First-principles data

When solid Hf(C5H4SiMe3)(C7H7) (C5H4SiMe3 has SMILES C[Si](C)(C)c1cc[cH-]c1, C7H7 has SMILES C1=CC=C[CH-]C=C1) (molecular crystal, space group P21/c, Z = 4 in the primitive cell, hypothetical structure based on the Zr analogue) is calculated with rev-vdW-DF2 (remark: this method missed its lab check on differences between like compounds; probably too high, as the crystal has no thermal expansion or disorder), the sublimation entropy at 298 K and 1 bar is 225 J/(mol K).